DFT results

| Crystal | Case | Theory | Remark | Stable charge state across the Si0.75Ge0.25 band gap [e] |
|---|---|---|---|---|
| Sn on Si's site near the interface of SiO2 on Si0.75Ge0.25(001) strained to Si | within a-SiO2, 1.1 Å beyond interface 1, first shell of 4 O | TASK | one site in one model; shallow levels aren't counted | 0.00 |